First-principles data

the aqueous cleavage of the Si-C bond of Si(OH)3-CH3 (a cluster model of a low-k organosilicate) by OH⁻, 3 further explicit waters, etchant at 1 mol/L, associative path
functional: ωB97M-V/SMD//B3LYP-D4
remark: this method missed its lab check
free energy of activation ΔG_act (25 °C, max. rise from reactants or any prior minimum): 123.7 kJ mol⁻¹
log10 k (Eyring, per bond, k in s⁻¹, 25 °C, 1 M etchant): -8.9
log10 k_Eyring (second order, per bond, k in L mol⁻¹ s⁻¹, dilute limit, 25 °C): -8.9

oxidation of the Si–Ge bond in the SiGe cluster model Si(SiH3)2(OH)-GeH3 by HO2⁻ in water, 3 further explicit waters, etchant at 1 mol/L, multistep oxidation
functional: ωB97M-V/C-PCM//B3LYP-D4
remark: this method missed its lab check; ωB97M-V's barriers for Ge and SiGe are far above those from measured etch rates
free energy of activation ΔG_act (25 °C, max. rise from reactants or any prior minimum): 25.7 kJ mol⁻¹
log10 k (Eyring, per bond, k in s⁻¹, 25 °C, 1 M etchant): 8.3

aqueous cleavage of the Ga-O bond of Ga(OH)2(H2O)-OZn(OH)(H2O)2 (a cluster model of an oxide of In, Ga, Zn or Sn, such as IGZO or ITO) by acid hydrolysis with H3O⁺, 3 further explicit waters, etchant at 1 mol/L, hydrolysis
functional: ωB97M-V/SMD//B3LYP-D4
remark: this method missed its lab check; the metal has fewer neighbors than in many solids, so may react far more easily than its film; the metal may hold too few waters; ωB97M-V's barriers on metals are below measured ones; forms with a further bridge, which can be much lower, were left out
free energy of activation ΔG_act (25 °C, max. rise from reactants or any prior minimum): 69.7 kJ mol⁻¹
log10 k (Eyring, per bond, k in s⁻¹, 25 °C, 1 M etchant): 0.6

aqueous cleavage of the Si-C bond of Si(OH)3-CH2OH (a cluster model of a low-k film, as made or after a plasma) by F⁻, 3 further explicit waters, etchant at 1 mol/L, associative path
functional: PBE0-D3(BJ)/SMD//B3LYP-D4
remark: this method missed its lab check
free energy of activation ΔG_act (25 °C, max. rise from reactants or any prior minimum): 140.5 kJ mol⁻¹
log10 k (Eyring, per bond, k in s⁻¹, 25 °C, 1 M etchant): -11.8

breaking of the Ge-Si bond in a cluster model of SiGe, GeHF2-SiH3, on reaction with F⁻ in the aqueous phase, 3 further explicit waters, etchant at 1 mol/L, associative path
functional: LC-ωPBE-D3(BJ)/SMD//B3LYP-D4
remark: this method missed its lab check; B3LYP-D4 and ωB97M-V disagree, so the saddle may be misplaced; ωB97M-V's barriers for Ge and SiGe are far above those from measured etch rates
free energy of activation ΔG_act (25 °C, max. rise from reactants or any prior minimum): 165.5 kJ mol⁻¹
log10 k (Eyring, per bond, k in s⁻¹, 25 °C, 1 M etchant): -16.2

aqueous cleavage of the Si-O bond of Si(OSiH3)(OH)2-OSiH3 (a cluster model of SiO2) by water (helped by NH4⁺), 3 further explicit waters, etchant at 1 mol/L, associative path
functional: r2SCAN-D4/SMD//B3LYP-D4
remark: this method missed its lab check
free energy of activation ΔG_act (25 °C, max. rise from reactants or any prior minimum): 80.0 kJ mol⁻¹
log10 k (Eyring, per bond, k in s⁻¹, 25 °C, 1 M etchant): -1.2

aqueous oxidation of the Si-H bond of Si(AsH2)(SiH3)(OH)-H (a cluster model of silicon with arsenic) by peracetic acid, 3 further explicit waters, etchant at 1 mol/L, an alternative to the lowest path found, multistep oxidation
functional: LC-ωPBE-D3(BJ)/SMD//B3LYP-D4
remark: this method missed its lab check
free energy of activation ΔG_act (25 °C, max. rise from reactants or any prior minimum): 134.3 kJ mol⁻¹

the aqueous cleavage of the Hf-O bond of Hf(OH)3-OY(OH)2(H2O) (a cluster model of doped or mixed HfO2) by HF, 3 further explicit waters, etchant at 1 mol/L, a path on which the metal first binds the new group
functional: LC-ωPBE-D3(BJ)/SMD//B3LYP-D4
remark: this method missed its lab check; the metal has fewer neighbors than in many solids, so may react far more easily than its film; the metal may hold too few waters; ωB97M-V's barriers on metals are below measured ones; forms with a further bridge, which can be much lower, were left out
free energy of activation ΔG_act (25 °C, max. rise from reactants or any prior minimum): 62.9 kJ mol⁻¹
log10 k (Eyring, per bond, k in s⁻¹, 25 °C, 1 M etchant): 1.8

oxidation of the Ge–Si bond in the SiGe cluster model Ge(OH)3-SiH3 by H2O2 in aqueous solution, 3 further explicit waters, etchant at 1 mol/L, multistep oxidation
functional: LC-ωPBE-D3(BJ)/SMD//B3LYP-D4
remark: this method missed its lab check; ωB97M-V's barriers for Ge and SiGe are far above those from measured etch rates
free energy of activation ΔG_act (25 °C, max. rise from reactants or any prior minimum): 118.6 kJ mol⁻¹
log10 k (Eyring, per bond, k in s⁻¹, 25 °C, 1 M etchant): -8.0

OH⁻ attack on SiH(SiH3)2-H (a cluster representing silicon) with Si–H cleavage in water, no further explicit waters, etchant at 1 mol/L, associative path
functional: ωB97M-V/C-PCM//B3LYP-D4
remark: this method missed its lab check; with so few waters the separated reactants lie too high, so the etchant seems too reactive
free energy of activation ΔG_act (25 °C, max. rise from reactants or any prior minimum): 38.6 kJ mol⁻¹
log10 k (Eyring, per bond, k in s⁻¹, 25 °C, 1 M etchant): 6.0

Si–N bond cleavage in SiH2(NH2)–NHSiH3 (cluster model of H-rich nitride or polysilazane) by HF in aqueous solution, 3 further explicit waters, etchant at 1 mol/L, a second alternative to the lowest path found, associative path
functional: ωB97M-V/C-PCM//B3LYP-D4
remark: this method missed its lab check; ωB97M-V's Si-N barriers are far below those from measured etch rates
free energy of activation ΔG_act (25 °C, max. rise from reactants or any prior minimum): 80.5 kJ mol⁻¹

HF-induced splitting of Al(OH)2(H2O)-NHAl(OH)2(H2O) (AlN model cluster) at its Al–N bond under aqueous conditions, 3 further explicit waters, etchant at 1 mol/L, a path on which the metal first binds the new group
functional: DLPNO-CCSD(T)/CBS//B3LYP-D4 plus ωB97M-V/SMD solvation
remark: this method missed its lab check; the metal has fewer neighbors than in many solids, so may react far more easily than its film; the metal may hold too few waters; ωB97M-V's barriers on metals are below measured ones; forms with a further bridge, which can be much lower, were left out
free energy of activation ΔG_act (25 °C, max. rise from reactants or any prior minimum): 47.0 kJ mol⁻¹
log10 k (Eyring, per bond, k in s⁻¹, 25 °C, 1 M etchant): 4.6

oxidation of the Ge–Ge bond in the germanium cluster model GeH2(OH)–GeH3 by peracetic acid in aqueous solution, 3 further explicit waters, etchant at 1 mol/L, multistep oxidation
functional: ωB97M-V/C-PCM//B3LYP-D4
remark: this method missed its lab check; B3LYP-D4 and ωB97M-V disagree, so the saddle may be misplaced; probably too high, as this functional overestimates saddles with a long O-O bond; ωB97M-V's barriers for Ge and SiGe are far above those from measured etch rates
free energy of activation ΔG_act (25 °C, max. rise from reactants or any prior minimum): 115.0 kJ mol⁻¹
log10 k (Eyring, per bond, k in s⁻¹, 25 °C, 1 M etchant): -7.4

aqueous-phase acidic Si–F hydrolysis with H3O⁺ in a SiH(SiH3)2–F cluster representing silicon after halogen etching, 3 further explicit waters, etchant at 1 mol/L, associative path
functional: DLPNO-CCSD(T)/CBS//B3LYP-D4 plus ωB97M-V/SMD solvation
remark: this method missed its lab check; probably too high, as the hydronium must stay beside the bond
free energy of activation ΔG_act (25 °C, max. rise from reactants or any prior minimum): 99.6 kJ mol⁻¹
log10 k (Eyring, per bond, k in s⁻¹, 25 °C, 1 M etchant): -4.7

aqueous reaction Si(NHSiH3)2(OH)-OSiH3 + H3O⁺ (acid hydrolysis of the Si-O bond, silicon oxynitride cluster model), 3 further explicit waters, etchant at 1 mol/L, an alternative to the lowest path found, associative path
functional: ωB97M-V/C-PCM//B3LYP-D4
remark: this method missed its lab check
free energy of activation ΔG_act (25 °C, max. rise from reactants or any prior minimum): 74.4 kJ mol⁻¹

cleavage by H3PO4 in water of the Si–N bond of a corner Si(NH2)-NH unit in the silicon nitride cage cluster Si4(NH)6 with its remaining corners capped by H, 3 further explicit waters, etchant at 1 mol/L, direct path with no adduct
functional: LC-ωPBE-D3(BJ)/SMD//B3LYP-D4
remark: this method missed its lab check; ωB97M-V's Si-N barriers are far below those from measured etch rates
free energy of activation ΔG_act (25 °C, max. rise from reactants or any prior minimum): 17.3 kJ mol⁻¹
log10 k (Eyring, per bond, k in s⁻¹, 25 °C, 1 M etchant): 9.8